At the DFT (r2SCAN) level, the point defect Ag_Au in CaAu2Cd (space group Fm-3m, no. 225) (1 in 16) shows a lattice parameter a of 6.970 Å, an average bond length at the dopant site (8 nearest neighbors) of 3.046 Å and a per-atom volume change ΔV/V_0 of 0.099 %.
At the PET-OMat-S (machine-learned potential) level, the (11-20) Co3Ge2 surface (space group P-6m2, no. 187) (3.9 Å film) shows a surface energy σ of 1.27 J/m2.
At the hybrid DFT (HSE06) level, the point defect Be_Al (site 1 of 4) in Ga2Al4PAs5 (space group P3m1, no. 156) (25% Be) shows a calculated E_gap (HOMO-LUMO) of 0.000 eV.
At the DFT (PBEsol) level, the point defect K_Ba (site 3 of 3) in Ba4Nb2O9 (space group P63/m, no. 176) (1 in 8) shows a lattice parameter a of 6.052 Å, a unit-cell parameter c of 16.37 Å, an average bond length at the dopant site (6 nearest neighbors) of 2.600 Å and a per-atom volume change ΔV/V_0 of -0.620 %.
At the DFT (PBE) level, pyrochlore Lu2Zr2O7 (space group Fd-3m) (remark: doubtful: it includes the strain energy of another functional's geometry) shows a formation energy per atom of -3.44 eV atom⁻¹.
According to DFT (PBEsol), a (0001) slab of Te (about 12 Å thick, with S for the outermost Te) has an average nearest-neighbor distance ⟨d_NN⟩ of 2.867 Å, a geometric thickness (center to center of the outermost atoms) of 8.662 Å and a first-neighbor distance from a substitutional site to the film's host atoms of 2.775 Å.
According to DFT (PBEsol), MgCuF3 (space group Pm-3m, no. 221) has a lattice parameter a of 3.850 Å, a volumetric mass density of 4.216 g/cm^3, an average nearest-neighbor distance ⟨d_NN⟩ of 2.084 Å and an average distance d_avg from Cu to the 12 nearest atoms of 2.722 Å.
According to SevenNet-0 (machine-learned potential), Hf3SiO8 (space group C2/m, no. 12) has a V/N of 11.5 Å3/atom.
At the DFT (PBEsol) level, Ge2ScBiSb2Te8 (space group R3m, no. 160) (remark: doubtful: it includes the strain energy of another functional's geometry) shows a ΔE_mix vs. R3m GeBiSbTe4 and R3m GeScSbTe4 of 6.712 meV/atom.
According to DFT (PBEsol), the (110) surface of Heusler FeCo2In (space group Fm-3m) (8.3 Å film) has a surface energy σ of 1.89 J/m2.
According to DFT (PBEsol), a two-dimensional structure of TaWTeS3 has a calculated bandgap energy of 0.00 eV.
At the DFT (PBEsol) level, the (100) MgSc2Ga2 surface (space group P4/mbm, no. 127) (7.2 Å film) shows a mean density of states in a window of roughly ±0.2 eV centred on E_F of 1.015 states/eV per atom.
According to PBE+D3(BJ), the point defect Si_Ga (next to 1 Ga and 3 S) in Ga2SeS (space group P-6m2, no. 187) (1 in 16) (remark: doubtful) has a total spin magnetic moment of the cell of 0.116 Bohr magnetons and a largest local spin magnetic moment μ_spin of 0.009 Bohr magnetons.
At the DFT (PBE) level, the (11-20) SnSi2 surface (space group P3m1, no. 156) (6.2 Å film, hydrogen-capped) (remark: doubtful: it includes the strain energy of another functional's geometry) shows a surface formation energy with respect to the bulk and H2 molecules of 0.064 J/m2.
At the rev-vdW-DF2 level, GeTiO3 (space group R-3, no. 148) shows a calculated smallest valence-to-conduction band gap at the same k-point of 1.558 eV.
According to HSEsol, the (100) In2TeS surface (space group Pmn21, no. 31) (4.3 Å film) has an ionization energy of 6.03 eV.